Calculated properties

| formula | space group | functional | remark | result |
|---|---|---|---|---|
| In₂Pb₃O₅Se | No. 123 | LDA | - | formation energy from the elements -1.26 eV per atom |
| AlScF₆ | No. 225 | G0W0+BSE | - | binding energy E_bind of the lowest momentum-direct exciton 3.111 eV; lowest bright exciton energy 9.922 eV; n_BSE(589 nm) 1.390 |
| BaTiMnAs2O | Pmmm | AM05+SOC | - | net magnetization 0.54 Bohr magnetons per atom |
| Zn2SnGeSb4 | I-4 | optB86b-vdW | doubtful: it includes the strain energy of another functional's geometry | formation energy from the elements 0.01 eV per atom |